Calculated properties

When InGaAl4Sb4As2 (space group Cm) is calculated with DFT (PBEsol), the formation energy referenced to the Cm phases of InGaAl4Sb6 and InGaAl4As6 is 29.34 meV atom⁻¹.